* hydrogen-passivated Si0.5Ge0.5(100)-2×1 surface with a single H bonded to every dimer atom, etch step Cl2(g) → Cl (on a further Ge) + Cl (on a further Si), with the surface's Ge-Si parted (the first reaction of Cl2 near the Si-Ge dimer bond of (*GeH)(*Si)2SiH), at a site with one Si that starts bonded to H at 1.49, Si at 2.35, Si at 2.36 and Ge at 2.46 Å, 1.22 nm² cell: r2SCAN+rVV10 (remark: one random arrangement of the alloy) TS bond distance of the Cl–Cl bond cleaved in the reaction 2.28 Å